{"formula": "CaCuH₅Mg", "sg": "No. 40", "xc": "r2SCAN meta-GGA", "heat of formation [eV per atom]": -0.32}
{"formula": "Ag₃Hg₂Mg₂Na₂S₁₄Tl₅", "sg": "No. 4", "case": "(101̄) surface plane", "xc": "r2SCAN meta-GGA", "remark": "perhaps lowered by a distortion", "specific surface energy [J m⁻²]": 0.29}
{"formula": "Sc₃SiTe₂", "sg": "No. 12", "xc": "r2SCAN meta-GGA", "atomic volume [Å3/atom]": 23.9}
{"formula": "MoN₄Zn₃", "sg": "No. 31", "xc": "HSE06 hybrid DFT", "computed energy band gap [eV]": 3.28}
{"formula": "SSe₂TeZn₄", "sg": "No. 121", "case": "(102) surface plane", "xc": "r2SCAN meta-GGA", "specific surface energy [J m⁻²]": 0.40}
{"formula": "Mg2CdTe3", "sg": "Cmc21", "case": "(110) surface", "xc": "r2SCAN+rVV10", "specific surface energy [J m⁻²]": 0.39}
{"formula": "MoSi₂Tb₂", "sg": "No. 12", "case": "(201̄) surface plane", "xc": "r2SCAN meta-GGA", "vacuum work function [eV]": 2.79}
{"formula": "FeB₂ (iron diboride)", "sg": "No. 11", "xc": "r2SCAN meta-GGA", "volumetric mass density [g/cm³]": 6.07, "cohesive energy of the solid [eV per atom]": 5.80, "total density of states (TDOS) at E_F [per eV per atom]": 0.087}